rhombohedral GaAl3BSb5 (R3m)
functional: SevenNet-l3i5 (machine-learned potential)
shear modulus (Hill average): 19.69 GPa
Young's modulus (Hill average): 52.88 GPa
elastic constant C11: 80.88 GPa
elastic constant C12: 39.44 GPa
elastic constant C13: 41.63 GPa
elastic constant C33: 100.1 GPa

trigonal Li3YAs2 (P-3m1)
functional: PET-OMat-S (machine-learned potential)
shear modulus (Hill average): 44.61 GPa
Young's modulus (Hill average): 105.9 GPa
elastic constant C11: 123.7 GPa
elastic constant C12: 25.29 GPa
elastic constant C13: 23.77 GPa
elastic constant C33: 114.2 GPa

trigonal MgYAg2Si2 (P-3m1)
functional: PET-OMat-S (machine-learned potential)
shear modulus (Hill average): 30.94 GPa
Young's modulus (Hill average): 82.14 GPa
elastic constant C11: 162.2 GPa
elastic constant C12: 71.44 GPa
elastic constant C13: 45.76 GPa
elastic constant C33: 96.73 GPa

orthorhombic SrMg3O4 (Cmmm)
functional: r²SCAN
shear modulus (Hill average): 84.34 GPa
Young's modulus (Hill average): 210.2 GPa
Poisson's ratio (Hill average): 0.246
longitudinal speed of sound in a polycrystal: 7.802 km/s
transverse speed of sound in a polycrystal: 4.528 km/s

Ir3Ga2Al (P4/mmm)
functional: MACE-MPA-0 (machine-learned potential)
shear modulus (Hill average): 67.16 GPa
Young's modulus (Hill average): 185.0 GPa
elastic constant C11: 308.2 GPa
elastic constant C12: 223.4 GPa
elastic constant C13: 222.5 GPa
elastic constant C33: 304.4 GPa

Ti4CN3 (I4/mmm)
functional: PET-OMat-S (machine-learned potential)
shear modulus (Hill average): 176.4 GPa
Young's modulus (Hill average): 432.1 GPa
elastic constant C11: 534.9 GPa
elastic constant C12: 130.0 GPa
elastic constant C13: 133.7 GPa
elastic constant C33: 494.7 GPa

trigonal Bi4Sb2S3 (P-3m1)
functional: PET-MAD-S 1.6+D3(BJ) (machine-learned potential)
shear modulus (Hill average): 23.44 GPa
Young's modulus (Hill average): 60.65 GPa
elastic constant C11: 96.09 GPa
elastic constant C12: 37.74 GPa
elastic constant C13: 35.95 GPa
elastic constant C33: 52.06 GPa

trigonal KAgSnF6 (P312)
functional: SevenNet-0+D3(BJ) (machine-learned potential)
shear modulus (Hill average): 7.46 GPa
Young's modulus (Hill average): 20.25 GPa
elastic constant C11: 45.37 GPa
elastic constant C12: 33.59 GPa
elastic constant C13: 17.43 GPa
elastic constant C33: 19.74 GPa